Simulation summary

- ring opening of adsorbed cyclo[CCHCH(O)CHCHCH] to CHCCHCHCHCHO* on Ru(0001): rev-vdW-DF2 (remark: not checked against measurements) surface reaction energy ΔE, each adsorbate in its own cell -0.62 eV
- Mo(110) (clean surface), reaction HfCl4 → HfCl3* + Cl* at a full inhibitor layer of butylphosphonic acid (bound by BuPO3H2 → PC4H10O3* + ½ H2; 5.9 per nm²), 1.54 nm² periodic slab model: optB88-vdW//r2SCAN+rVV10 (remark: not checked against measurements; a product has no bond to the surface, and might desorb; includes a rearrangement of the surface; the inhibitors move aside, over an unknown barrier) reaction energy from the separated reactants to the adsorbed products -0.43 eV
- bare Cu(111), reaction Hf(NMe2)4 → C8H23HfN4* + H* (by C-H scission; Hf(NMe2)4 = tetrakis(dimethylamido)hafnium) at a full inhibitor layer of methanesulfonic acid (bound by MeSO3H → CH3SO3* + ½ H2; 5.4 per nm²), 1.48 nm² cell: optB88-vdW//r2SCAN+rVV10 (remark: not checked against measurements; includes a rearrangement of the surface; the inhibitors move aside, over an unknown barrier; the reference layer relaxed to a lower form) reaction energy from the separated reactants to the adsorbed products -1.63 eV
- the reaction CHCHCCH* + O* → CHCCHC* + OH* on Ir(211): rev-vdW-DF2 (remark: not checked against measurements) surface reaction energy ΔE, each adsorbate in its own cell 0.27 eV
- Si(100)-(2×1) surface with every surface dimer terminated by one Br per atom, etch step (*Si)2SiBr2 + HBr(g) → (*Si)SiBr3 + *SiH (HBr breaking the Si-Si back bond; once the site has reacted with 1 Br2), in-plane supercell area: 1.18 nm2: r2SCAN+rVV10 (remark: not checked against measurements; includes the strain of a crowded layer; one ligand starts as a bridge to another atom; other bonds change too) product energy with respect to the separated reactants -1.76 eV
- amorphous HfO₂ surface bearing 6.7 OH groups per nm², reaction [C4H9S]* + HfI4 → I* + [C4H9S]HfI3 at a full inhibitor layer of butanethiol (bound by BuSH + OH* → C4H9S* + H2O; 3.3 per nm²), 1.19 nm² periodic slab model: HSE06-D3(BJ)//r2SCAN+rVV10 (remark: not checked against measurements; one patch of a glass that a learned potential made) net reaction energy with reactants and products at infinite separation -0.09 eV
- splitting of cyclo[CH(SiI)CHCHCHCH]* into cyclopentadienyl* and SiI* on C54-type TiSi₂(111) with Si termination: r2SCAN+rVV10//rev-vdW-DF2 (remark: not checked against measurements; the surface itself rearranges) surface reaction energy ΔE, each adsorbate in its own cell -0.15 eV
- reaction CCCC* → 2 C2* on Ni-terminated δ-Ni2Si(100) (axes b < a < c): optB88-vdW//rev-vdW-DF2 (remark: not checked against measurements) surface reaction energy ΔE, each adsorbate in its own cell -0.07 eV
- CH₃NC(CH₃)NC* → CH₃CNCH₃* + CN* on Al/Rh-terminated RhAl(110): rev-vdW-DF2 (remark: not checked against measurements) surface reaction energy ΔE, each adsorbate in its own cell -0.07 eV
- formation of TiI₃* and an adsorbed nitrogen atom from TiNI₃* on nitrogen/titanium-terminated TiN(100): r2SCAN+rVV10//rev-vdW-DF2 (remark: this method puts whole depositions too far uphill) surface reaction energy ΔE, each adsorbate in its own cell 2.62 eV
- CH₂NH₂_ads → CH₂NH_ads + H_ads on aluminum-terminated Al₃Ta(110): optB88-vdW//rev-vdW-DF2 (remark: not checked against measurements) surface reaction energy ΔE, each adsorbate in its own cell 0.56 eV
- SiCl₂CH₃(ads) → CH₃(ads) + SiCl₂(ads) on hexagonal MoSi₂(10-11) (Si termination): optB88-vdW//rev-vdW-DF2 (remark: not checked against measurements) surface reaction energy ΔE, each adsorbate in its own cell -0.35 eV